| Formula | Space group | System | Functional | Remark | Result | experimental value |
|---|---|---|---|---|---|---|
| Ta | Im-3m | - | GGA-PBEsol | - | density of states within about 0.2 eV of the Fermi level 1.355 states/eV per atom; mean Fermi velocity 5.899 10⁵ m/s | - |
| In4P3As | I-42m | - | GGA-PBEsol | - | formation energy -0.20 eV per atom | - |
| Sr₂HfZrO₆ | No. 99 | - | SevenNet-0 (machine-learned potential) | - | shear modulus (Hill average) 66.90 GPa; Young's modulus (Hill average) 174.3 GPa; elastic constant C11 274.8 GPa; elastic constant C12 117.4 GPa; elastic constant C13 84.07 GPa; elastic constant C33 222.3 GPa | - |
| TiRu₃O₈ | No. 12 | - | r2SCAN+rVV10 | doubtful: it includes the strain energy of another functional's geometry | formation energy -1.75 eV per atom | - |
| TiSnS₂Se₂ | - | two-dimensional (2D) nanosheet, biaxial in-plane strain ε = +3% | revPBE | - | work function 5.93 eV | - |
| TaPO5 | C2/c | - | r2SCAN meta-GGA | - | lattice constant a 7.450 Å; lattice constant b 7.379 Å; lattice constant c 7.422 Å; density 5.464 g/cm³; mean distance to the nearest neighbour 1.641 Å; β of the conventional cell 119.6 ° | - |
| CdSnTeSe | P-6m2 | - | rev-vdW-DF2 | - | volume 36.6 Å³ per atom | - |
| ordered In₀.₅Sc₀.₅N | No. 156 | - | SevenNet-0 (machine-learned potential) | - | bulk modulus 135 GPa | - |
| Na₂NiAlF₇ weberite | - | - | GGA-PBEsol | without LO-TO splitting | highest zone-center phonon 611 cm⁻¹ | - |
| HfNbSi₄ | No. 22 | - | PET-OMat-S (machine-learned potential) | - | shear modulus (Hill average) 106.3 GPa; Young's modulus (Hill average) 257.9 GPa | - |
| Pt₃NiAl₄ | No. 146 | - | MACE-MPA-0 (machine-learned potential) | - | volume 14.2 Å³ per atom | - |
| Ge₂C₃ | No. 160 | -3% (0001) biaxial strain | DFT-LDA | - | calculated band gap 0.00 eV | - |
| Nb₄CN₃ | No. 25 | shear strain of +3.38% between the [100] and [001] directions | GGA-PBE | - | mean distance to the nearest neighbour 2.192 Å; shortest distance from C to its first shell of neighbours 2.177 Å; longest distance from C to its first shell of neighbours 2.238 Å | - |
| MnTe (manganese telluride) | No. 119 | - | HSE06 hybrid DFT | - | largest spin moment on one atom 4.395 μB | MnTe (NiAs type, P63/mmc): ordered moment 5 μB (for Mn) |
| 1T-HfSe2 | P-3m1 | - | PBE+D3(BJ) | - | volume 24.2 Å³ per atom | - |
| YScInN₃ | No. 107 | +1.5% (110) biaxial strain | GGA-PBE | doubtful | electron effective mass 0.31 electron masses | - |